compound	symmetry	system	functional	μp at 600 K from AMSET [cm²/Vs]	AMSET hole mobility along the second-best axis at 600 K [cm²/Vs]	ratio of POP to total scattering rate for holes in the pristine crystal at T = 600 K [%]	intrinsic hole–polar-phonon scattering rate at 600 K [per ps]	μp from AMSET at 600 K and 10¹⁹ holes/cm³ [cm²/Vs]	σ (p = 10¹⁹ cm⁻³, 600 K, AMSET) [S/cm]
stannite ZnAg2SiSe4	-	temperature: 600, bands: hse06, carriers: holes, doping: 19	AMSET without the carriers' screening of phonons (r2SCAN's bands fitted to HSE06's, with spin-orbit coupling)	8	11	91	180.4	7	11
SiAsTe3	R-3	temperature: 600, bands: hse06, carriers: holes, doping: 19	AMSET without the carriers' screening of phonons (r2SCAN's bands fitted to HSE06's, with spin-orbit coupling)	14	14	95	147.9	13	22
WAg4O5	I-4	temperature: 600, bands: hse06, carriers: holes, doping: 19	AMSET without the carriers' screening of phonons (r2SCAN's bands fitted to HSE06's, with spin-orbit coupling)	3	0.0	86	420.6	3	5
CsSnSb	P63mc	temperature: 600, bands: hse06, carriers: holes, doping: 19	AMSET without the carriers' screening of phonons (r2SCAN's bands fitted to HSE06's, with spin-orbit coupling)	107	57	97	57.7	79	127
LaPb2NaSe4	Imma	temperature: 600, bands: hse06, carriers: holes, doping: 19	AMSET without the carriers' screening of phonons (r2SCAN's bands fitted to HSE06's, with spin-orbit coupling)	34	24	93	167.5	27	44
BiSr3N	P6_3/mmc	temperature: 600, bands: hse06, carriers: holes, doping: 19	AMSET without the carriers' screening of phonons (r2SCAN's bands fitted to HSE06's, with spin-orbit coupling)	47	45	99	138.0	42	68
Cd2SbAs	Pca21	temperature: 600, bands: hse06, carriers: holes, doping: 19	AMSET without the carriers' screening of phonons (r2SCAN's bands fitted to HSE06's, with spin-orbit coupling)	98	62	98	55.8	85	138
InPtZrLi	F-43m	temperature: 600, bands: hse06, carriers: holes, doping: 19	AMSET without the carriers' screening of phonons (r2SCAN's bands fitted to HSE06's, with spin-orbit coupling)	17	17	92	85.0	16	25